Calculated properties

1. cubic ThVN3 (#221): r²SCAN mass density 9.48 g/cm³, ΔE vs. competing phases 107 meV/atom, atomization energy per atom 6.38 eV/atom, D(EF) 0.16 per eV per atom